Relaxed structures from a DFT study of an O vacancy near the interface of Al2SiO5 on GaN(0001)

They can include metastable forms and reference structures, such as a clean host or a free molecule. Learned potentials proposed many of the starting structures, and made any amorphous part.

A periodic cell (Al30Ga75H4N75O75Si15, charge +2), relaxed in r2SCAN:
274
Lattice="11.4785 0 0 -0.4415 11.47 0 0.5053 -0.5656 23.5528" pbc="T T T"
N 3.577 0.916 0.036
N 0.977 10.129 0.042
N 0.463 1.659 0.071
N 2.695 3.956 0.083
N 8.066 5.546 0.083
N 10.267 7.841 0.06
N 7.223 8.605 0.053
N 9.367 10.867 0.083
Ga 8.442 0.713 0.504
Ga 5.375 1.491 0.493
Ga 3.629 7.52 0.544
Ga 7.558 3.731 0.562
Ga 4.51 4.504 0.568
Ga 1.412 5.286 0.628
Ga 9.866 6.002 0.614
Ga 6.687 6.821 0.627
Ga 5.834 9.83 0.571
Ga 2.8 10.548 0.596
Ga 2.239 2.189 0.692
Ga 10.683 2.996 0.666
Ga 0.571 8.323 0.654
Ga 8.927 9.074 0.726
Ga -0.343 11.373 0.721
N 8.463 0.678 2.494
N 5.391 1.438 2.486
N 7.59 3.732 2.534
N 3.611 7.547 2.546
N 5.84 9.87 2.542
N 2.287 2.183 2.623
N 10.683 2.97 2.615
N 4.508 4.485 2.555
N 1.421 5.283 2.589
N 9.819 6.029 2.581
N 6.719 6.798 2.593
N 0.555 8.32 2.594
N 8.941 9.088 2.648
N 2.749 10.606 2.564
N -0.353 11.368 2.644
Ga 6.707 0.177 3.171
Ga 3.639 0.913 3.192
Ga 8.902 2.457 3.18
Ga 5.827 3.218 3.169
Ga 2.748 3.988 3.193
Ga 11.138 4.759 3.22
Ga 8.042 5.515 3.189
Ga 4.941 6.274 3.17
Ga 1.878 7.051 3.235
Ga 10.27 7.805 3.234
Ga 7.151 8.582 3.207
Ga 4.072 9.327 3.177
Ga 0.995 10.101 3.236
Ga 9.345 10.886 3.226
Ga 0.524 1.688 3.253
N 6.717 0.169 5.145
N 5.833 3.218 5.149
N 4.946 6.274 5.144
N 3.629 0.916 5.163
N 0.534 1.68 5.209
N 8.918 2.452 5.155
N 2.742 3.978 5.167
N 11.141 4.749 5.179
N 8.047 5.508 5.168
N 1.868 7.05 5.194
N 10.27 7.815 5.193
N 7.158 8.578 5.173
N 4.069 9.334 5.154
N 0.983 10.104 5.194
N 9.362 10.876 5.182
Ga 11.571 -0.107 5.831
Ga 8.481 0.671 5.79
Ga 5.387 1.437 5.773
Ga 2.309 2.194 5.802
Ga 10.687 2.965 5.784
Ga 7.596 3.722 5.777
Ga 4.507 4.499 5.772
Ga 1.43 5.261 5.797
Ga 9.819 6.028 5.784
Ga 6.705 6.785 5.764
Ga 3.644 7.55 5.795
Ga 0.557 8.328 5.834
Ga 8.928 9.085 5.796
Ga 5.828 9.851 5.782
Ga 2.75 10.602 5.811
N 5.376 1.441 7.741
N 9.83 6.032 7.75
N 6.702 6.776 7.737
N 11.566 -0.117 7.811
N 8.497 0.664 7.758
N 2.302 2.187 7.783
N 10.695 2.965 7.754
N 7.601 3.714 7.785
N 4.501 4.499 7.753
N 1.432 5.264 7.762
N 3.655 7.539 7.763
N 0.577 8.338 7.808
N 8.938 9.075 7.762
N 5.829 9.851 7.751
N 2.744 10.594 7.789
Ga 6.716 0.177 8.338
Ga 5.798 3.218 8.343
Ga 8.056 5.539 8.301
Ga 7.163 8.562 8.347
Ga 3.628 0.899 8.399
Ga 0.523 1.677 8.384
Ga 8.955 2.431 8.359
Ga 2.741 3.983 8.382
Ga 11.149 4.748 8.363
Ga 4.953 6.264 8.415
Ga 1.899 7.042 8.396
Ga 10.284 7.819 8.384
Ga 4.07 9.314 8.406
Ga 9.35 10.845 8.435
Ga 0.992 10.122 8.482
N 6.704 0.207 10.273
N 11.158 4.749 10.328
N 8.072 5.524 10.293
N 10.327 7.808 10.341
N 7.158 8.533 10.288
N 3.626 0.893 10.374
N 0.49 1.679 10.352
N 8.952 2.453 10.396
N 5.81 3.236 10.369
N 2.734 3.977 10.361
N 4.963 6.229 10.427
N 1.933 7.033 10.362
N 4.077 9.284 10.377
N 9.301 10.844 10.425
N 0.987 10.157 10.527
Ga 7.603 3.738 10.608
Ga 5.86 9.854 10.839
Ga 5.383 1.419 10.935
Ga 2.271 2.173 10.873
Ga 9.842 6.04 10.881
Ga 6.748 6.773 10.931
Ga 8.416 0.67 11.012
Ga 10.717 2.997 10.992
Ga 1.431 5.272 10.951
Ga 0.611 8.308 10.974
Ga 8.913 9.012 11.033
Ga 11.481 -0.071 11.054
Ga 4.468 4.468 11.053
Ga 3.669 7.526 11.075
Ga 2.829 10.58 11.135
H 8.912 8.642 12.511
O 6.127 10.233 12.572
O 2.185 2.072 12.736
O 9.757 5.746 12.732
O 5.33 1.645 12.803
O 6.852 6.538 12.803
O 1.155 8.166 12.783
O 11.047 0.448 12.878
O 8.235 0.977 12.887
O 11.083 3.205 12.888
O 4.107 4.101 12.924
O 1.206 5.487 12.853
O 3.452 10.402 12.875
O 3.778 7.136 13.028
Al 0.581 1.814 13.523
Al 11.133 4.881 13.475
Al 3.78 2.225 13.595
Al 6.716 1.213 13.82
Al 8.32 6.084 13.803
Al 2.135 6.701 13.808
Al 9.539 0.212 13.899
Al 5.463 7.072 13.858
Si 6.518 9.91 14.06
O 8.154 10.115 14.105
Si 0.633 8.885 14.167
O 10.607 9.294 14.255
O 1.484 10.205 14.427
Si 2.992 10.781 14.365
Si 4.168 4.687 14.479
O 3.496 0.87 14.635
O 5.909 8.556 14.62
O 8.569 4.667 14.837
O 5.408 5.613 14.79
O 6.427 -0.242 14.943
O 8.625 7.354 14.853
O 6.945 2.461 14.954
Al 9.119 8.933 15.04
O 2.858 5.507 15.082
O 1.055 7.55 15.08
O 0.788 1.727 15.185
O 3.977 3.211 15.156
O 11.112 5.242 15.238
O 9.646 0.878 15.446
O 3.656 10.273 15.839
Si 9.651 4.784 15.982
Si 6.617 2.494 16.504
Al 11.498 6.719 16.469
O 8.963 9.71 16.53
Al 5.626 -0.336 16.647
Al 1.046 0.822 16.573
O 10.039 3.369 16.743
O 5.275 1.524 16.775
Al 3.565 2.416 16.802
O 0.76 10.568 16.801
Al 9.463 1.509 17.009
O 1.763 3.518 16.965
Al 2.753 5.063 17.019
O 9.692 6.063 17.015
O 6.552 3.935 17.157
O 2.669 0.964 17.303
O 11.107 8.171 17.348
O 7.708 1.631 17.422
O 1.422 6.194 17.424
Al 2.66 10.629 17.378
Al 11.666 3.275 17.632
O 3.849 6.606 17.686
O 6.689 6.758 17.715
O 6.535 10.198 17.655
O 11.287 1.425 17.839
O 3.991 3.89 17.77
Si 0.343 9.449 17.919
Si 8.176 9.855 17.88
Al 8.391 6.738 18.239
O 1.98 9.067 18.173
O 4.208 10.831 18.2
O 9.231 -0.111 18.436
Si 5.303 6.902 18.5
Al 2.376 7.342 18.458
Al 5.569 4.096 18.591
O 8.387 8.489 18.729
O 11.255 4.151 19.062
O 11.182 10.253 19.128
O 4.969 8.328 19.206
Al 5.432 10.08 19.202
Al 10.733 0.236 19.27
Al 7.558 1.692 19.329
O 9.153 2.561 19.284
O 8.765 5.322 19.301
O 5.36 5.595 19.543
O 6.227 2.813 19.601
Si 9.723 4.091 19.619
O 6.999 0.074 19.945
O 2.045 6.956 20.058
O 10.682 0.937 20.928
O 5.318 10.005 21.081
O 10.116 3.772 21.238
O 1.717 -0.385 21.29
O 7.698 1.966 21.293
O 1.417 2.567 21.306
O 2.311 4.728 21.316
O 9.362 7.327 21.285
O 6.335 7.503 21.342
O 8.008 9.862 21.318
O 4.618 2.632 21.384
O 0.212 8.641 21.439
O 2.909 9.025 21.372
Si 6.256 2.93 21.473
O 6.703 4.476 21.483
Al 5.668 5.871 21.492
O 0.23 6.004 21.46
Si 2.422 6.354 21.499
O 4.048 6.678 21.501
Si 6.715 10.798 21.469
Al 9.442 2.131 21.598
Al 0.446 4.227 21.585
Al 4.591 8.435 21.564
Al 7.906 8.149 21.706
Al 0.837 0.993 21.769
Al 3.053 3.207 21.782
Si 10.847 7.31 21.848
Si 1.498 9.582 21.815
H 4.032 0.348 22.567
H 8.527 4.992 22.614
H 9.88 10.224 22.616
N 7.162 -0.348 23.251
N 6.32 2.678 23.398
N 2.303 6.515 23.373
N 9.456 1.928 23.468
N 11.678 4.159 23.522
N 5.47 5.708 23.529
N 4.615 8.729 23.515

A periodic cell (Al30Ga75H4N75O75Si15, charge +2), relaxed in r2SCAN:
274
Lattice="11.4785 0 0 -0.4415 11.47 0 0.5053 -0.5656 23.5528" pbc="T T T"
N 3.579 0.919 0.044
N 11.176 4.733 0.001
N 0.98 10.132 0.044
N 0.463 1.659 0.073
N 2.692 3.96 0.104
N 8.068 5.549 0.082
N 10.268 7.845 0.069
N 7.222 8.601 0.052
N 9.369 10.869 0.08
Ga 8.447 0.724 0.492
Ga 5.379 1.49 0.503
Ga 7.564 3.731 0.558
Ga 4.507 4.509 0.591
Ga 9.863 6.009 0.632
Ga 6.685 6.819 0.633
Ga 3.626 7.522 0.553
Ga 5.836 9.829 0.573
Ga 2.804 10.551 0.603
Ga 2.24 2.189 0.703
Ga 10.678 2.994 0.665
Ga 1.419 5.296 0.654
Ga 0.575 8.326 0.664
Ga 8.924 9.08 0.729
Ga -0.341 11.375 0.726
N 8.475 0.688 2.485
N 5.406 1.444 2.491
N 7.603 3.738 2.533
N 5.852 9.876 2.542
N 2.301 2.19 2.631
N 10.692 2.975 2.614
N 4.521 4.492 2.57
N 1.435 5.291 2.606
N 9.828 6.036 2.591
N 6.729 6.804 2.597
N 3.625 7.554 2.553
N 0.568 8.327 2.601
N 2.764 10.613 2.568
N -0.341 11.374 2.646
N 8.951 9.097 2.65
Ga 6.723 0.183 3.174
Ga 3.656 0.921 3.2
Ga 8.913 2.463 3.185
Ga 5.842 3.223 3.18
Ga 2.763 3.995 3.207
Ga 11.15 4.764 3.225
Ga 8.05 5.52 3.197
Ga 4.954 6.282 3.185
Ga 1.894 7.06 3.244
Ga 10.281 7.814 3.238
Ga 7.161 8.589 3.213
Ga 4.088 9.334 3.186
Ga 1.011 10.11 3.238
Ga 9.354 10.897 3.227
Ga 0.537 1.697 3.254
N 6.74 0.177 5.146
N 3.66 0.93 5.167
N 0.56 1.697 5.205
N 8.937 2.461 5.159
N 5.856 3.227 5.16
N 2.77 3.993 5.176
N 11.164 4.759 5.182
N 8.064 5.518 5.172
N 4.969 6.285 5.157
N 1.896 7.061 5.199
N 10.292 7.823 5.193
N 7.176 8.589 5.176
N 4.098 9.344 5.162
N 1.011 10.117 5.192
N 9.381 10.892 5.183
Ga 11.599 -0.091 5.818
Ga 8.495 0.683 5.803
Ga 5.419 1.444 5.794
Ga 2.339 2.208 5.803
Ga 10.708 2.974 5.785
Ga 7.618 3.733 5.79
Ga 4.535 4.511 5.791
Ga 1.455 5.273 5.802
Ga 9.837 6.035 5.783
Ga 6.726 6.799 5.778
Ga 3.669 7.563 5.81
Ga 0.583 8.338 5.827
Ga 8.949 9.096 5.787
Ga 5.854 9.866 5.8
Ga 2.782 10.618 5.812
N 9.853 6.034 7.745
N 8.972 9.088 7.746
N 11.611 -0.093 7.788
N 8.512 0.679 7.774
N 5.427 1.447 7.762
N 2.349 2.21 7.776
N 10.724 2.975 7.752
N 7.631 3.728 7.793
N 4.542 4.518 7.774
N 1.466 5.283 7.766
N 6.732 6.798 7.75
N 3.688 7.556 7.779
N 0.611 8.35 7.794
N 5.866 9.867 7.772
N 2.791 10.618 7.782
Ga 8.077 5.552 8.313
Ga 6.744 0.178 8.409
Ga 3.674 0.924 8.414
Ga 0.574 1.702 8.369
Ga 8.984 2.446 8.368
Ga 5.832 3.226 8.374
Ga 2.778 4.003 8.391
Ga 11.183 4.758 8.354
Ga 4.988 6.287 8.442
Ga 1.931 7.061 8.404
Ga 10.315 7.824 8.353
Ga 7.204 8.582 8.362
Ga 4.104 9.335 8.421
Ga 1.038 10.138 8.445
Ga 9.395 10.864 8.395
N 0.562 1.716 10.331
N 11.202 4.756 10.316
N 8.088 5.543 10.304
N 10.362 7.797 10.299
N 7.229 8.563 10.304
N 6.749 0.184 10.378
N 3.686 0.934 10.37
N 8.991 2.469 10.413
N 5.85 3.247 10.382
N 2.774 4.013 10.367
N 1.963 7.066 10.381
N 4.111 9.317 10.386
N 9.381 10.868 10.356
N 5.005 6.274 10.47
N 1.048 10.17 10.466
Ga 7.634 3.751 10.636
Ga 9.875 6.034 10.85
Ga 2.34 2.206 10.894
Ga 0.623 8.344 10.933
Ga 5.898 9.841 10.916
Ga 11.567 -0.052 10.956
Ga 8.502 0.665 10.999
Ga 10.768 3.004 10.979
Ga 1.465 5.301 10.95
Ga 6.794 6.818 10.971
Ga 8.997 9.046 10.975
Ga 5.439 1.436 11.073
Ga 4.515 4.492 11.06
Ga 3.695 7.57 11.1
Ga 2.868 10.634 11.104
H 9.21 8.81 12.468
O 9.746 5.629 12.676
O 5.905 9.536 12.702
O 11.245 0.383 12.789
O 2.27 2.108 12.77
O 1.184 5.564 12.85
O 0.976 8.283 12.78
O 8.507 0.71 12.864
O 5.411 1.666 12.869
O 11.156 3.183 12.883
O 4.119 4.173 12.909
O 6.923 6.674 12.869
O 3.435 10.63 12.873
O 3.727 7.256 13.077
Al 0.661 1.788 13.489
Al 11.151 4.862 13.46
Al 3.924 2.236 13.605
Al 9.875 -0.17 13.848
Al 8.39 6.111 13.773
Al 2.081 6.773 13.831
Al 5.46 7.189 13.887
O 8.125 9.923 14.041
Si 0.543 9.019 14.171
Si 6.498 9.754 14.155
Al 7.57 1.076 14.313
O 10.557 9.693 14.373
O 1.515 10.24 14.443
Si 2.985 10.901 14.378
Si 4.161 4.754 14.452
O 9.183 7.27 14.735
O 3.398 0.99 14.76
O 8.458 4.717 14.844
O 5.377 5.699 14.766
O 6.544 -0.315 14.982
O 7.03 2.496 15.047
O 6.021 8.456 14.96
O 0.481 1.479 15.148
O 2.81 5.528 15.057
O 0.898 7.632 15.053
Al 9.125 8.886 15.068
O 4.045 3.28 15.152
O 11.06 5.176 15.235
O 9.205 0.774 15.261
O 3.673 10.326 15.814
Si 9.577 4.753 15.955
Al 11.392 6.708 16.439
O 8.846 9.663 16.518
Al 1.045 0.793 16.578
Si 6.589 2.513 16.566
O 9.925 3.276 16.642
Al 5.634 -0.377 16.656
Al 3.583 2.327 16.687
O 5.283 1.484 16.761
O 1.637 3.449 16.785
O 0.748 10.535 16.806
Al 9.396 1.404 16.911
Al 2.653 4.981 16.947
O 9.633 5.995 17.035
O 6.431 3.941 17.212
O 2.645 0.941 17.319
O 1.361 6.169 17.358
O 11.039 8.161 17.352
Al 2.646 10.598 17.376
O 7.697 1.646 17.477
Al 11.563 3.233 17.514
O 3.817 6.552 17.655
O 6.664 6.729 17.749
O 6.504 10.165 17.697
O 11.193 1.373 17.759
O 3.849 3.794 17.765
Si 0.327 9.414 17.924
Si 8.13 9.804 17.909
O 1.961 9.015 18.145
O 4.186 10.8 18.2
Al 8.351 6.689 18.285
O 9.221 -0.158 18.385
Al 2.346 7.277 18.417
Si 5.253 6.859 18.494
Al 5.412 4.036 18.628
O 8.377 8.449 18.752
O 11.191 4.126 18.933
O 11.176 10.241 19.125
O 4.928 8.29 19.202
Al 5.394 10.039 19.216
Al 10.699 0.209 19.257
Al 7.515 1.702 19.377
O 9.124 2.544 19.403
O 8.743 5.304 19.352
O 5.274 5.557 19.547
O 6.16 2.786 19.616
Si 9.724 4.085 19.625
O 7.002 0.061 19.956
O 2.046 6.922 20.029
O 10.679 0.921 20.907
O 5.312 9.984 21.079
O 10.174 3.788 21.23
O 1.717 -0.386 21.29
O 7.658 1.962 21.322
O 1.404 2.569 21.329
O 2.311 4.72 21.335
O 9.368 7.309 21.294
O 6.329 7.48 21.333
O 8 9.839 21.313
O 4.595 2.598 21.42
O 0.205 8.645 21.441
O 2.894 9.008 21.365
Al 9.43 2.146 21.541
Si 6.226 2.918 21.512
O 6.668 4.463 21.484
Al 5.64 5.86 21.502
O 0.269 6.018 21.482
Si 2.395 6.352 21.495
O 4.027 6.675 21.515
Si 6.711 10.782 21.471
Al 0.463 4.229 21.649
Al 4.576 8.421 21.573
Al 7.902 8.126 21.708
Al 0.826 0.987 21.768
Al 3.041 3.199 21.809
Si 1.495 9.582 21.82
Si 10.852 7.312 21.862
H 4.035 0.358 22.576
H 8.534 5.004 22.614
H 9.888 10.22 22.614
N 7.161 -0.353 23.248
N 9.459 1.936 23.434
N 6.312 2.683 23.42
N 2.301 6.517 23.386
N 5.466 5.709 23.537
N 4.615 8.73 23.516

A periodic cell (Al30Ga75H4N75O75Si15, charge +2), relaxed in HSE06:
274
Lattice="11.4785 0 0 -0.4415 11.47 0 0.5053 -0.5656 23.5528" pbc="T T T"
N 3.579 0.923 0.047
N 0.464 1.664 0.079
N 2.697 3.961 0.099
N 8.068 5.55 0.093
N 10.271 7.846 0.076
N 7.226 8.604 0.068
N 0.98 10.136 0.056
N 9.369 10.871 0.09
Ga 8.447 0.723 0.495
Ga 5.378 1.493 0.496
Ga 3.63 7.526 0.549
Ga 7.564 3.731 0.557
Ga 4.511 4.508 0.579
Ga 1.419 5.295 0.64
Ga 9.865 6.009 0.628
Ga 6.687 6.82 0.637
Ga 5.839 9.834 0.575
Ga 2.802 10.555 0.606
Ga 2.239 2.193 0.701
Ga 10.679 3 0.662
Ga 0.576 8.329 0.665
Ga 8.928 9.08 0.735
Ga -0.343 11.379 0.727
N 8.466 0.683 2.49
N 5.395 1.44 2.489
N 7.595 3.733 2.533
N 5.844 9.873 2.546
N 2.289 2.187 2.63
N 10.684 2.973 2.613
N 4.511 4.488 2.563
N 1.425 5.287 2.598
N 9.821 6.033 2.592
N 6.721 6.8 2.602
N 3.614 7.551 2.551
N 0.558 8.324 2.603
N 2.752 10.61 2.572
N -0.35 11.372 2.648
N 8.944 9.092 2.655
Ga 6.712 0.181 3.17
Ga 3.643 0.917 3.195
Ga 8.905 2.46 3.18
Ga 5.832 3.221 3.169
Ga 2.751 3.991 3.197
Ga 11.141 4.761 3.22
Ga 8.043 5.516 3.192
Ga 4.943 6.278 3.174
Ga 1.882 7.055 3.24
Ga 10.273 7.81 3.239
Ga 7.154 8.585 3.209
Ga 4.076 9.33 3.179
Ga 0.998 10.106 3.24
Ga 9.346 10.891 3.226
Ga 0.525 1.692 3.253
N 6.721 0.171 5.144
N 5.838 3.22 5.149
N 4.949 6.276 5.147
N 3.633 0.918 5.164
N 0.537 1.683 5.208
N 8.921 2.454 5.155
N 2.746 3.98 5.17
N 11.145 4.751 5.179
N 8.05 5.508 5.17
N 1.872 7.052 5.197
N 10.274 7.817 5.196
N 7.161 8.58 5.174
N 4.073 9.336 5.157
N 0.987 10.107 5.197
N 9.366 10.879 5.182
Ga 11.575 -0.104 5.828
Ga 8.484 0.673 5.788
Ga 5.391 1.439 5.771
Ga 2.312 2.196 5.8
Ga 10.691 2.967 5.781
Ga 7.6 3.723 5.777
Ga 4.511 4.5 5.771
Ga 1.434 5.262 5.794
Ga 9.823 6.03 5.78
Ga 6.708 6.787 5.762
Ga 3.648 7.553 5.795
Ga 0.561 8.33 5.832
Ga 8.931 9.087 5.794
Ga 5.832 9.854 5.781
Ga 2.755 10.605 5.81
N 5.381 1.441 7.737
N 10.7 2.965 7.749
N 9.835 6.032 7.745
N 6.706 6.777 7.734
N 5.833 9.853 7.75
N 11.57 -0.116 7.807
N 8.501 0.664 7.754
N 2.308 2.187 7.78
N 7.605 3.714 7.787
N 4.506 4.498 7.751
N 1.436 5.264 7.759
N 3.66 7.54 7.762
N 0.581 8.339 7.804
N 8.942 9.076 7.76
N 2.749 10.595 7.788
Ga 6.72 0.178 8.333
Ga 5.8 3.217 8.339
Ga 8.061 5.542 8.293
Ga 7.166 8.563 8.342
Ga 3.633 0.9 8.395
Ga 0.529 1.678 8.377
Ga 8.961 2.429 8.352
Ga 2.746 3.983 8.376
Ga 11.153 4.748 8.355
Ga 4.957 6.264 8.409
Ga 1.903 7.042 8.389
Ga 10.288 7.819 8.377
Ga 4.074 9.315 8.402
Ga 9.355 10.846 8.428
Ga 0.997 10.123 8.475
N 6.709 0.208 10.267
N 0.497 1.68 10.344
N 11.162 4.746 10.319
N 8.077 5.523 10.282
N 10.335 7.803 10.332
N 7.159 8.532 10.283
N 3.633 0.895 10.37
N 8.958 2.454 10.386
N 5.816 3.234 10.364
N 2.738 3.976 10.354
N 4.969 6.226 10.42
N 1.938 7.03 10.353
N 4.082 9.282 10.373
N 9.306 10.845 10.417
N 0.991 10.156 10.517
Ga 7.609 3.737 10.582
Ga 5.865 9.856 10.833
Ga 5.39 1.419 10.936
Ga 2.277 2.172 10.868
Ga 1.434 5.271 10.939
Ga 9.847 6.036 10.872
Ga 6.755 6.77 10.921
Ga 11.486 -0.07 11.04
Ga 8.421 0.672 11
Ga 10.724 2.995 10.982
Ga 4.472 4.464 11.043
Ga 0.618 8.307 10.962
Ga 8.919 9.009 11.014
Ga 3.673 7.521 11.063
Ga 2.832 10.581 11.123
H 8.921 8.625 12.496
O 6.114 10.252 12.566
O 2.192 2.067 12.73
O 9.759 5.729 12.719
O 5.343 1.645 12.808
O 1.206 5.483 12.839
O 6.861 6.527 12.792
O 1.167 8.162 12.769
O 11.053 0.45 12.864
O 8.239 0.977 12.875
O 11.095 3.202 12.877
O 4.109 4.09 12.916
O 3.435 10.421 12.868
O 3.783 7.125 13.014
Al 0.587 1.811 13.517
Al 11.136 4.875 13.466
Al 3.785 2.216 13.591
Al 6.73 1.207 13.824
Al 8.33 6.076 13.792
Al 2.142 6.687 13.793
Al 5.47 7.062 13.84
Al 9.544 0.21 13.879
Si 6.528 9.909 14.041
O 8.164 10.109 14.068
Si 0.644 8.866 14.155
O 10.622 9.285 14.233
O 1.506 10.167 14.449
Si 2.995 10.779 14.364
Si 4.172 4.679 14.467
O 3.487 0.868 14.636
O 5.922 8.549 14.585
O 8.578 4.667 14.834
O 5.41 5.605 14.769
O 8.645 7.347 14.83
O 6.447 -0.253 14.941
O 6.977 2.439 14.971
Al 9.128 8.927 15.005
O 3.993 3.204 15.148
O 2.865 5.495 15.07
O 1.054 7.524 15.056
O 0.783 1.712 15.178
O 11.116 5.231 15.23
O 9.641 0.867 15.425
O 3.676 10.281 15.832
Si 9.661 4.78 15.977
Si 6.644 2.486 16.517
Al 11.508 6.716 16.459
O 8.943 9.697 16.492
Al 5.643 -0.347 16.642
Al 1.079 0.843 16.577
O 10.035 3.363 16.744
O 5.306 1.512 16.776
Al 3.604 2.408 16.791
O 0.797 10.591 16.815
Al 9.479 1.472 16.992
O 1.757 3.515 16.959
Al 2.752 5.05 17.011
O 9.707 6.061 17.006
O 6.548 3.923 17.166
O 2.701 0.974 17.304
O 11.133 8.187 17.313
O 1.433 6.194 17.414
Al 2.68 10.632 17.372
O 7.743 1.651 17.453
Al 11.66 3.275 17.622
O 3.859 6.595 17.687
O 6.698 6.741 17.727
O 6.551 10.199 17.655
O 11.293 1.424 17.831
O 3.992 3.882 17.762
Si 0.371 9.452 17.907
Si 8.191 9.845 17.856
Al 8.402 6.733 18.23
O 2.001 9.06 18.157
O 4.228 10.822 18.193
O 9.267 -0.127 18.399
Si 5.309 6.892 18.503
Al 2.39 7.334 18.454
Al 5.564 4.092 18.596
O 8.408 8.484 18.703
O 11.255 4.148 19.049
O 11.207 10.246 19.119
O 4.987 8.323 19.195
Al 5.45 10.069 19.196
Al 10.752 0.224 19.262
O 8.787 5.33 19.299
Al 7.551 1.705 19.357
O 9.153 2.565 19.38
O 5.354 5.591 19.547
O 6.215 2.814 19.613
Si 9.741 4.106 19.634
O 7.03 0.066 19.953
O 2.058 6.959 20.055
O 10.697 0.938 20.913
O 5.326 10.002 21.072
O 1.719 -0.379 21.309
O 7.677 1.968 21.314
O 1.421 2.578 21.332
O 10.145 3.804 21.251
O 2.314 4.734 21.334
O 9.375 7.325 21.308
O 8.007 9.845 21.332
O 4.614 2.634 21.401
O 6.333 7.501 21.359
O 2.907 9.028 21.39
Si 6.247 2.934 21.493
O 6.687 4.48 21.494
Al 5.656 5.875 21.508
O 0.277 6.03 21.49
Si 2.405 6.364 21.506
O 4.04 6.686 21.514
O 0.214 8.652 21.46
Si 6.722 10.788 21.472
Al 9.441 2.151 21.551
Al 0.462 4.239 21.623
Al 4.59 8.44 21.582
Al 7.908 8.136 21.726
Al 0.838 1.001 21.776
Al 3.055 3.216 21.802
Si 1.502 9.59 21.833
Si 10.859 7.32 21.87
H 4.029 0.356 22.581
H 8.53 5 22.627
H 9.885 10.222 22.626
N 7.164 -0.348 23.251
N 9.46 1.935 23.443
N 6.319 2.684 23.412
N 2.308 6.522 23.387
N 11.682 4.17 23.544
N 5.469 5.713 23.542
N 4.618 8.738 23.526
